Formula & Symmetry & Case & Theory & Remark & Result & expt. \\
\hline
HfTi$_2$Nb$_2$C$_4$As & R$\bar{3}$m & - & DFT (r2SCAN) & - & crystallographic density D$_x$ 7.91 g/cc; formation energy ΔE$_{cp}$ relative to the most competing phases -3 meV atom⁻¹; cohesion energy 7.12 eV/atom; density of states at the Fermi energy 0.27 per eV per atom & - \\
Rb4Si11O24 & P-4 & - & DFT (r2SCAN) & - & crystallographic density D$_x$ 2.55 g/cc; cohesion energy 5.96 eV/atom & - \\
ZnSi$_2$N$_2$ & Cmc2$_1$ & - & hybrid DFT (HSE06) & - & computed lowest direct bandgap 1.13 eV & - \\
CuHgZnScTe$_4$ & I$\bar{4}$ & - & DFT (r2SCAN) & - & computed band gap 1.04 eV & - \\
Tl2Ir2O7 & Fd-3m & (331) surface & DFT (r2SCAN) & - & surface energy 1.27 J/m^2 & - \\
CuAlSi$_2$P$_4$ & I$\bar{4}$ & (121) face & r²SCAN+rVV10 & - & surface energy 1.32 J/m^2 & - \\
V$_3$W$_{13}$SnAs & I4mm & - & DFT (r2SCAN) & the magnetic order is undecided & net magnetization 0.08 μB/atom & - \\
GdCu$_{16}$Cd$_8$Sn$_7$Te$_{23}$S$_8$I & P1 & - & r²SCAN+rVV10 & - & crystallographic density D$_x$ 5.90 g/cc; formation energy ΔE$_{cp}$ relative to the most competing phases 68 meV atom⁻¹; cohesion energy 3.29 eV/atom & - \\
CaCu$_2$O$_2$ & I4$_1$/amd & (100) face & DFT (r2SCAN) & may be polar & surface energy 0.98 J/m^2 & - \\
La$_6$SnGe$_2$S$_{14}$ & P3 & - & DFT (r2SCAN) & - & elastic shear modulus 30 GPa; E 77 GPa & - \\
ZrVGe & I4/mmm & - & DFT (r2SCAN) & - & largest local moment 1.26 Bohr magnetons; μ$_{0M}$ 0.00 T; abs((N_↑ − N_↓)/(N_↑ + N_↓)) at E$_F$ 0.00 %; E(lowest non-FM order) − E(FM) -49 meV per magnetic atom & - \\
Na$_2$BaBi$_3$TcO$_{13}$ & P$\bar{3}$ & - & vdW-DF-cx & - & heat of formation -1.46 eV/atom & - \\
Ti3SiC & Cmcm & - & DFT (r2SCAN) & - & elastic shear modulus 114 GPa; E 281 GPa & - \\
Mn3Fe3Ge2 & P-6m2 & - & DFT (r2SCAN) & - & largest local moment 3.55 Bohr magnetons; μ$_{0M}$ 1.19 T; abs((N_↑ − N_↓)/(N_↑ + N_↓)) at E$_F$ 27 %; E(lowest non-FM order) − E(FM) -11 meV per magnetic atom & - \\
CaSn$_2$Bi & Cmcm & (010) face & r²SCAN+rVV10 & - & surface energy 0.65 J/m^2 & - \\
ordered Ta$_{0.75}$Nb$_{0.25}$N & P$\bar{6}$2m & - & DFT (r2SCAN) & - & crystallographic density D$_x$ 12.63 g/cc; formation energy ΔE$_{cp}$ relative to the most competing phases 0 meV atom⁻¹; cohesion energy 7.54 eV/atom; density of states at the Fermi energy 0.09 per eV per atom & - \\
La3CBi & Pnma & (001) surface & DFT (r2SCAN) & - & work function φ 2.57 eV & - \\
Mo2P & P21/m & (011) surface & RPBE & on (011), next to Mo & RPBE energy barrier for dissociative chemisorption of N$_2$(g) 1.03 eV; dissociation barrier of adsorbed N$_2$ (RPBE) 1.78 eV; E$_{TS}$ for N$_2$ dissociation in RPBE 1.03 eV; RPBE dissociative adsorption energy of N$_2$ (adjacent fragments) -0.09 eV & - \\
Li$_2$TiB$_4$ & R$\bar{3}$m & (0001) face, slab: large & DFT (r2SCAN) & - & E$_{ads}$(H) from r2SCAN 0.22 eV; adsorption energy of CH$_3$ calculated with the r²SCAN functional 0.95 eV; r2SCAN adsorption energy of H relative to that of CH$_3$ -0.73 eV & - \\
Se$_5$S & C2 & (310) face & r²SCAN+rVV10 & - & surface energy 0.20 J/m^2 & - \\
RbGaC$_9$Te$_2$ & C2/m & - & r²SCAN+rVV10 & - & average volume per atom 18.1 A^3/atom & - \\
PaFeGe & F$\bar{4}$3m & - & DFT (r2SCAN) & - & largest local moment 1.35 Bohr magnetons; μ$_{0M}$ 0.20 T; abs((N_↑ − N_↓)/(N_↑ + N_↓)) at E$_F$ 97 %; E(lowest non-FM order) − E(FM) 9 meV per magnetic atom & - \\
YCuI4 & P4/nbm & (001) surface & r²SCAN+D4 & - & E$_{vac}$ − E$_{VBM}$ 5.65 eV & - \\
La$_4$Pd$_2$ThTe$_8$ & P2$_1$ & - & r²SCAN+rVV10 & - & heat of formation -1.57 eV/atom & - \\
Bi$_3$SbS$_6$ & Cm & - & hybrid DFT (HSE06) & - & computed band gap 1.75 eV & - \\
CoZnB & Cmcm & (170) face & DFT (r2SCAN) & - & work function φ 4.52 eV & - \\
Si$_2$AsH$_4$ & R$\bar{3}$ & - & DFT (r2SCAN) & - & average volume per atom 17.8 A^3/atom & - \\
GeS & P21/m & - & DD-r²SCANH with spin-orbit coupling & - & computed band gap 1.13 eV & GeS (orthorhombic): band gap = 1.6 eV (indirect) \\
RbTi3N4 & P63/mmc & - & DFT (r2SCAN) & - & elastic shear modulus 110 GPa; E 274 GPa & - \\
Na2NiO3 & Fddd & - & r²SCAN+U & - & heat of formation -1.30 eV/atom & - \\
FeAlN & P4/nmm & - & DFT (r2SCAN) & - & bulk modulus 200 GPa & - \\
ordered Ga$_{0.5}$Al$_{1.5}$O$_3$ & R$\bar{3}$ & (0001) face & DFT (r2SCAN) & with the H2O split & H$_2$O adsorption energy at a metal or metalloid cation site -1.60 eV; E$_{ads}$(H$_2$O) − E$_{ads}$(NH$_3$) on a metal or metalloid ion 0.08 eV & - \\